{"compound": "Ag5Sn(100)", "space_group": "Cmmm, no. 65", "system": "6.3 Å film", "method": "WC", "density of states within about 0.2 eV of the Fermi level [states/eV per atom]": 0.366}
{"compound": "Hf2ZnSi(010)", "space_group": "P2_1/m, no. 11", "system": "9.2 Å film", "method": "PBEsol", "density of states within about 0.2 eV of the Fermi level [states/eV per atom]": 0.852}
{"compound": "ScRu2P2(100)", "space_group": "I4/mmm, no. 139", "system": "7.9 Å film", "method": "HSE06", "density of states within about 0.2 eV of the Fermi level [states/eV per atom]": 0.350}
{"compound": "SrGa2Al(001)", "space_group": "Pnma, no. 62", "system": "5.7 Å film", "method": "WC", "density of states within about 0.2 eV of the Fermi level [states/eV per atom]": 0.443}
{"compound": "Ga3Al2P3Sb2", "space_group": "R3m, no. 160", "method": "LDA", "density of states within about 0.2 eV of the Fermi level [states/eV per atom]": 0.032}
{"compound": "Co4Pt3", "space_group": "I4/mmm", "system": "(100) surface, 6.6 Å film", "method": "PBEsol", "density of states within about 0.2 eV of the Fermi level [states/eV per atom]": 1.172, "spin polarisation near the Fermi level [%]": -58.64, "largest spin moment on one atom [μB]": 1.996}
{"compound": "BaScAu", "space_group": "P4/nmm, no. 129", "method": "HSE03+SOC", "density of states within about 0.2 eV of the Fermi level [states/eV per atom]": 1.120}
{"compound": "Sc3SeS2(001)", "space_group": "Immm, no. 71", "system": "22.2 Å film", "method": "LDA (VWN)", "density of states within about 0.2 eV of the Fermi level [states/eV per atom]": 0.650}
{"compound": "TiNbSb(001)", "space_group": "P4/nmm, no. 129", "system": "17.6 Å film", "method": "LDA", "density of states within about 0.2 eV of the Fermi level [states/eV per atom]": 0.874}
{"compound": "Au2ZnGa2", "space_group": "P-3m1", "method": "TASK", "density of states within about 0.2 eV of the Fermi level [states/eV per atom]": 0.254}
{"compound": "Ba2TaS2Se2(001)", "space_group": "I4/mmm, no. 139", "system": "16.1 Å film", "method": "PBEsol", "density of states within about 0.2 eV of the Fermi level [states/eV per atom]": 0.491}
{"compound": "MgPd8(100)", "space_group": "I4/mmm, no. 139", "system": "8.2 Å film", "method": "r2SCAN", "density of states within about 0.2 eV of the Fermi level [states/eV per atom]": 1.352}
{"compound": "PdGeSe4", "space_group": "P2/m, no. 10", "method": "rVV10", "density of states within about 0.2 eV of the Fermi level [states/eV per atom]": 0.322, "shear modulus (Hill average) [GPa]": 15.88, "Young's modulus (Hill average) [GPa]": 42.11, "Poisson's ratio (Hill average)": 0.326}
{"compound": "Ti2PdZn", "space_group": "I4/mmm", "system": "(100) surface, 7.7 Å film", "method": "r2SCAN", "density of states within about 0.2 eV of the Fermi level [states/eV per atom]": 1.244}
{"compound": "SrMgAg2Ga2", "space_group": "P-3m1", "method": "AM05", "density of states within about 0.2 eV of the Fermi level [states/eV per atom]": 0.408}
{"compound": "Sc4C2F3", "space_group": "P-3m1, no. 164", "method": "r2SCAN+D3(BJ)", "density of states within about 0.2 eV of the Fermi level [states/eV per atom]": 0.300}
{"compound": "CaLaPd4Ga2", "space_group": "P-6m2", "method": "TM", "density of states within about 0.2 eV of the Fermi level [states/eV per atom]": 0.525}
{"compound": "CaIn2", "space_group": "P6_3/mmc, no. 194", "method": "vdW-DF", "density of states within about 0.2 eV of the Fermi level [states/eV per atom]": 0.159}
{"compound": "Ta3W2Ru(110)", "space_group": "P4/mmm, no. 123", "system": "6.8 Å film", "method": "r2SCAN", "density of states within about 0.2 eV of the Fermi level [states/eV per atom]": 0.946}
{"compound": "BaAu4As2", "system": "(100)-oriented film, about 12 Å thick (on the ordered crystal's own axes)", "method": "PBEsol", "density of states within about 0.2 eV of the Fermi level [states/eV per atom]": 0.329}
{"compound": "CaAuZn3(100)", "space_group": "I4mm, no. 107", "system": "6.1 Å film", "method": "WC", "remark": "doubtful", "density of states within about 0.2 eV of the Fermi level [states/eV per atom]": 0.466}
{"compound": "Ir4Co", "system": "(0001) film, about 11 Å thick ({111} on the underlying cubic axes)", "method": "LDA", "density of states within about 0.2 eV of the Fermi level [states/eV per atom]": 1.309, "spin polarisation near the Fermi level [%]": -7.06, "largest spin moment on one atom [μB]": 1.336}
{"compound": "Ir4Ni(10-11)", "space_group": "R-3m, no. 166", "system": "9.3 Å film", "method": "SCAN+rVV10", "density of states within about 0.2 eV of the Fermi level [states/eV per atom]": 1.295}
{"compound": "ScAu2Si(001)", "space_group": "Cmcm, no. 63", "system": "10.4 Å film", "method": "HSE06", "density of states within about 0.2 eV of the Fermi level [states/eV per atom]": 0.405}
{"compound": "MgLaSc2Pd4(11-20)", "space_group": "R-3m, no. 166", "system": "6.8 Å film", "method": "HSE06", "density of states within about 0.2 eV of the Fermi level [states/eV per atom]": 0.467}
{"compound": "Ca4YSe5(110)", "space_group": "I4/mmm, no. 139", "system": "11.6 Å film", "method": "r2SCAN", "density of states within about 0.2 eV of the Fermi level [states/eV per atom]": 0.172}
{"compound": "AuBi(001)", "space_group": "Fddd, no. 70", "system": "11.6 Å film", "method": "PBEsol", "density of states within about 0.2 eV of the Fermi level [states/eV per atom]": 0.482}
{"compound": "LaIrIn2", "space_group": "Cmcm, no. 63", "method": "r2SCAN", "density of states within about 0.2 eV of the Fermi level [states/eV per atom]": 0.486}
{"compound": "ZrTi4", "space_group": "I4/m", "system": "(001) surface, 8.3 Å film", "method": "r2SCAN", "density of states within about 0.2 eV of the Fermi level [states/eV per atom]": 1.868}
{"compound": "LiReO3", "space_group": "R3c", "system": "(11-20) surface, 5.1 Å film", "method": "AM05", "density of states within about 0.2 eV of the Fermi level [states/eV per atom]": 0.376}
{"compound": "MgPtIn4(100)", "space_group": "I4/mcm, no. 140", "system": "10.3 Å film", "method": "vdW-DF2", "remark": "doubtful", "density of states within about 0.2 eV of the Fermi level [states/eV per atom]": 0.547}
{"compound": "Pt4Ag(110)", "space_group": "I4/m, no. 87", "system": "13.3 Å film", "method": "vdW-DF3-opt2", "density of states within about 0.2 eV of the Fermi level [states/eV per atom]": 1.481}